Calculated properties

| Crystal | Method | Aluminum-bromine distance in the activated complex (bond being broken) [Å] | abs(ν_imag) at the TS, rigid slab [cm^-1] | net Bader charge on the adsorbate in the activated complex [e] | ΔE_ZPE‡ for the forward reaction [eV] |
|---|---|---|---|---|---|
| elementary step AlHBr2* + * → AlHBr* + Br* on Al3Ta(110) with Al termination | rev-vdW-DF2 | 4.92 | 18 | -1.16 | -0.02 |